Calculated properties

- the reaction CH3CH2I* → CH3CHI* + H* on Ir(111) precovered with 1.9 hfac per nm², 1.61 nm² cell, hfac: hexafluoroacetylacetonate: RPBE//rev-vdW-DF2 (remark: the reactant is unbound in this method, so this means little) barrier height from the adsorbed reactant to the transition state 1.02 eV